First-principles data

At the DFT-r2SCAN level, MnNi2Rh in P4/mmm (remark: metallic, and in good metals electrons carry most of the heat) shows a K/G of 2.12, a longitudinal elastic wave velocity (v_l) of 5.50 km/s, a speed of sound (transverse waves) of 2.96 km/s, a Debye sound velocity v_D of 3.30 km/s, a Debye temp. of 428 K and a κ_min of 1.2 W/(m K).
At the DFT-r2SCAN level, SmRu2CP in Cmcm (remark: metallic, and in good metals electrons carry most of the heat) shows a K/G of 2.27, a longitudinal elastic wave velocity (v_l) of 5.99 km/s, a speed of sound (transverse waves) of 3.16 km/s, a Debye sound velocity v_D of 3.53 km/s, a Debye temp. of 427 K and a κ_min of 1.1 W/(m K).